First-principles data

Q: What does r2SCAN give for the (110) face of Y8FeGa2 (C2/m) (t_film = 9.5 Å)?
A: The electronic density of states near the Fermi level (within about 0.2 eV) is 1.108 states/eV per atom.

Q: What does r2SCAN give for the (11-20) surface of Sc4PtCu2Al (R-3m) (9.2 Å film)?
A: The electronic density of states near the Fermi level (within about 0.2 eV) is 0.711 states/eV per atom.

Q: What does HSE06 give for Ru2Ni2Cu3 (R3m)?
A: The electronic density of states near the Fermi level (within about 0.2 eV) is 0.536 states/eV per atom.

Q: What does HSE06 give for a (110) film of MoP (about 8 Å thick)?
A: The electronic density of states near the Fermi level (within about 0.2 eV) is 0.504 states/eV per atom.

Task: estimate the PBEsol result for the (110) face of RhPtNi2 (P4mm) (t_film = 3.8 Å).
Answer: electronic density of states near the Fermi level (within about 0.2 eV) 2.054 states/eV per atom, degree of spin polarisation around E_F -29.25 % and largest on-site spin moment 0.783 Bohr magnetons

Task: estimate the HSE06 result for the (10-10) face of Sc3RhCu2 (P-3m1) (t_film = 3.9 Å).
Answer: electronic density of states near the Fermi level (within about 0.2 eV) 0.601 states/eV per atom

Task: estimate the r2SCAN result for a (110) slab of GaO (gallium monoxide) (ca. 9 Å thick, outermost gallium exchanged for indium) (remark: doubtful: a missing or small moment may come from starting with too little spin, or none).
Answer: electronic density of states near the Fermi level (within about 0.2 eV) 0.361 states/eV per atom

Task: estimate the r2SCAN result for the (010) face of TaSi2C3 (Cmc21) (t_film = 8.5 Å).
Answer: electronic density of states near the Fermi level (within about 0.2 eV) 0.409 states/eV per atom

Q: What does r²SCAN+SOC give for CaAuGa (C2/m)?
A: The electronic density of states near the Fermi level (within about 0.2 eV) is 0.438 states/eV per atom.

Task: estimate the r2SCAN result for a (100) film of Ba2TaAs3 (about 13 Å thick (on the ordered crystal's own axes)) (remark: doubtful).
Answer: electronic density of states near the Fermi level (within about 0.2 eV) 0.278 states/eV per atom

Q: What does r²SCAN+SOC give for Mg2Pd2In3 (C2/m)?
A: The electronic density of states near the Fermi level (within about 0.2 eV) is 0.266 states/eV per atom.

Q: What does HSE06 give for Ag4Si (P-421c)?
A: The electronic density of states near the Fermi level (within about 0.2 eV) is 0.066 states/eV per atom.

Task: estimate the SOGGA result for the (010) face of Ti5V3C2N2 (Cm) (t_film = 3.4 Å).
Answer: electronic density of states near the Fermi level (within about 0.2 eV) 0.982 states/eV per atom

Task: estimate the LDA result for the (001) face of Y2Al3Si2 (C2/m) (t_film = 6.4 Å).
Answer: electronic density of states near the Fermi level (within about 0.2 eV) 0.353 states/eV per atom

Task: estimate the PBEsol result for the (110) face of WMo2Cr (P4/mmm) (t_film = 6.5 Å).
Answer: electronic density of states near the Fermi level (within about 0.2 eV) 0.982 states/eV per atom

Task: estimate the HSE06 result for the (11-20) face of CoPtNiAl (R3m) (t_film = 8.1 Å).
Answer: electronic density of states near the Fermi level (within about 0.2 eV) 0.255 states/eV per atom, degree of spin polarisation around E_F -8.33 % and largest on-site spin moment 1.943 Bohr magnetons

Task: estimate the HSE06 result for the (110) face of YSc2Al (P4mm) (t_film = 9.4 Å).
Answer: electronic density of states near the Fermi level (within about 0.2 eV) 0.709 states/eV per atom

Task: estimate the r²SCAN+SOC result for the (001) surface of HgSn3SbAs (P21/m) (8.9 Å film).
Answer: electronic density of states near the Fermi level (within about 0.2 eV) 0.485 states/eV per atom

Task: estimate the r2SCAN result for the (110) face of CrAs2 (chromium diarsenide) (C2/m) (t_film = 8.8 Å) (remark: doubtful).
Answer: electronic density of states near the Fermi level (within about 0.2 eV) 0.798 states/eV per atom

Q: What does LDA give for the (100) face of Ag4TeO5 (I4/m) (t_film = 12.4 Å)?
A: The electronic density of states near the Fermi level (within about 0.2 eV) is 0.552 states/eV per atom.

Q: What does r²SCAN+SOC give for the (110) face of Pd5Sn (Cmme) (t_film = 4.5 Å)?
A: The electronic density of states near the Fermi level (within about 0.2 eV) is 0.905 states/eV per atom.

Task: estimate the PBEsol result for a (101) slab of Hf3Si2 (ca. 8 Å thick, outermost hafnium exchanged for zirconium).
Answer: electronic density of states near the Fermi level (within about 0.2 eV) 0.824 states/eV per atom

Task: estimate the rVV10+SOC result for FePt2Zn (P4/mmm).
Answer: electronic density of states near the Fermi level (within about 0.2 eV) 0.490 states/eV per atom, largest on-site spin moment 2.875 Bohr magnetons and magnitude of the largest atomic orbital magnetic moment 0.043 Bohr magnetons

Q: What does r2SCAN give for the (110) face of ScPdNiGa (F-43m) (t_film = 10.9 Å)?
A: The electronic density of states near the Fermi level (within about 0.2 eV) is 0.602 states/eV per atom.

Q: What does HSE06 give for WHg2TlF6 (Immm)?
A: The electronic density of states near the Fermi level (within about 0.2 eV) is 0.553 states/eV per atom.

Q: What does PBEsol give for NiCo2Ge2 (P-6m2) (remark: not the ground state)?
A: The electronic density of states near the Fermi level (within about 0.2 eV) is 0.870 states/eV per atom, the degree of spin polarisation around E_F is -43.73 %, the G_VRH is 69.25 GPa, the Hill-averaged Young's modulus is 184.2 GPa, the elastic constant C11 is 256.4 GPa and the elastic constant C12 is 139.1 GPa.

Task: estimate the PBEsol result for the (110) face of Ta3MoN4 (P2/m) (t_film = 12.5 Å).
Answer: electronic density of states near the Fermi level (within about 0.2 eV) 0.410 states/eV per atom

Q: What does r2SCAN give for the (001) face of Sn5As4P (I4/mmm) (t_film = 14.2 Å) (remark: doubtful)?
A: The electronic density of states near the Fermi level (within about 0.2 eV) is 0.361 states/eV per atom.

Task: estimate the PBEsol result for the (100) surface of TiTa (P4/nmm) (4.9 Å film).
Answer: electronic density of states near the Fermi level (within about 0.2 eV) 1.300 states/eV per atom

Q: What does MVS give for Ba3Pd2Zn4 (C2/m)?
A: The electronic density of states near the Fermi level (within about 0.2 eV) is 0.636 states/eV per atom.

Task: estimate the optB88-vdW result for WMoGe2 (P-6m2).
Answer: electronic density of states near the Fermi level (within about 0.2 eV) 0.341 states/eV per atom and average electron speed at the Fermi level 4.325 10⁵ m/s

Q: What does vdW-DF-cx give for the (110) face of Ca3AgIn2 (P4/mmm) (t_film = 13.1 Å) (remark: doubtful)?
A: The electronic density of states near the Fermi level (within about 0.2 eV) is 0.583 states/eV per atom.